Calculated properties

| compound | symmetry | functional | V/N [Å³/atom] |
|---|---|---|---|
| MgIr2Si | Fm-3m | DFT (r2SCAN) | 13 |